First-principles data

1. Zn2Hg4SSe5 (P3m1): PET-MAD-S 1.6+D3(BJ) (machine-learned potential) volume 26.3 Å³/atom
2. Ca5Ga2P4 (No. 64): OFR2 density of states N(E) averaged over approximately E_F ± 0.4 eV 0.197 states/eV per atom
3. Ni7AlGe2 (No. 139), (001) plane strained biaxially by -0.75%: DFT (r2SCAN) lattice parameter a 3.660 angstrom, lattice constant c 18.23 angstrom, crystal density 7.934 g cm⁻³, mean NN distance 2.357 angstrom, smallest first-neighbour distance of aluminum 2.479 angstrom, d_max from Al to its first coordination shell 2.588 angstrom
4. Ag8Bi2Sb (No. 12): DFT (r2SCAN) density of states N(E) averaged over approximately E_F ± 0.4 eV 0.274 states/eV per atom
5. GeSi5 (P-3m1): DFT (r2SCAN) lattice parameter a 3.872 angstrom, lattice constant c 18.97 angstrom, crystal density 2.873 g cm⁻³, mean NN distance 2.365 angstrom
6. ordered NaSe0.5S0.5 (No. 186), (10-10) in-plane biaxial strain of +1.6%, no out-of-plane cell relaxation: GW (G0W0 from r2SCAN) theoretical energy band gap 2.73 eV
7. Y2Ag (P-62m), at 2 GPa: DFT (r2SCAN) volume change -3.235 %
8. Hf2TiCr3C2 (No. 156): PET-OMat-S (machine-learned potential) stiffness matrix element C44 11.45 GPa, Poisson's ratio (Voigt–Reuss–Hill average) 0.444, longitudinal wave velocity of the polycrystalline aggregate 4.350 km/s, transverse acoustic velocity v_T in polycrystalline form 1.377 km/s, Debye temperature derived from elastic moduli 196.4 K
9. KLi2LaBr6 (No. 146): MACE-MPA-0 (machine-learned potential) bulk modulus K 14 GPa
10. β-copper pyroarsenate, +1.6% [001] uniaxial strain: DFT (r2SCAN) d_max from Cu to its first coordination shell 1.981 angstrom, mean transverse normal strain -0.458 %
11. RuCo2NiAl2 (P3m1): HSE03 theoretical energy band gap 0.00 eV
12. Ni2AgSn2 (P3m1): OFR2 density of states N(E) averaged over approximately E_F ± 0.2 eV 0.353 states/eV per atom
13. Co3Si (No. 63): DFT (PBEsol) formation enthalpy -0.39 eV per atom
14. Pb7S5Se2 (No. 12), (001) plane strained biaxially by -1.5%: DFT (PBEsol) energy relative to the unstrained structure 3.663 meV atom⁻¹, mean in-plane stress σ_∥ (positive = tensile) -1.502 GPa
15. HgFeRh4Al2 (No. 123): hybrid DFT (HSE06) formation enthalpy -0.78 eV per atom
16. VRh6In (No. 123): MACE-MPA-0 (machine-learned potential) formation enthalpy -0.31 eV per atom
17. Fe3Ni5 (P4/mmm), at 6 GPa: PBEsol+DMFT largest long-lived d-shell local moment in the paramagnetic state 2.141 μB, largest instantaneous d-shell moment m_inst 2.536 μB
18. ordered Al0.5Ga0.5PTe2Se2 (No. 1), +1% [100] uniaxial strain: hybrid DFT (HSE06) lattice parameter a 6.616 angstrom, lattice constant b 6.585 angstrom, lattice constant c 8.608 angstrom, crystal density 4.396 g cm⁻³, mean NN distance 2.338 angstrom, smallest first-neighbour distance of selenium 2.215 angstrom
19. RbMgCrCl6 (No. 149), FM: DFT (PBEsol) volume 27.6 Å³/atom
20. TiTa (No. 59), in the unit cell of TiMo: PET-OMat-S (machine-learned potential) Voigt–Reuss–Hill shear modulus 30.05 GPa, Hill-averaged Young's modulus 85.38 GPa, Poisson's ratio (Voigt–Reuss–Hill average) 0.421, longitudinal wave velocity of the polycrystalline aggregate 4.332 km/s, transverse acoustic velocity v_T in polycrystalline form 1.602 km/s, Debye temperature derived from elastic moduli 213.9 K
21. ordered Al2SSe1.5Te0.5 (No. 6): DFT (LDA) (remark: doubtful: it includes the strain energy of another functional's geometry) formation enthalpy -0.87 eV per atom
22. Ge2Si11C (No. 44), (100) plane strained biaxially by +1.6%: DFT (r2SCAN) lattice parameter a 3.815 angstrom, lattice constant b 3.730 angstrom, lattice constant c 37.95 angstrom, crystal density 2.868 g cm⁻³, mean NN distance 2.300 angstrom, smallest first-neighbour distance of carbon 2.115 angstrom
23. Sr3Ga2SnGe (No. 44): DFT (r2SCAN) volume 29.3 Å³/atom
24. magnesium aluminate (No. 63), (001) plane strained biaxially by +3.6%: HSE06+BSE RI at 589 nm (incl. excitons) 1.831; vs experiment: unstrained MgAl2O4 (spinel, Fd-3m): refractive index 1.717 (at 589 nm, natural gem spinel)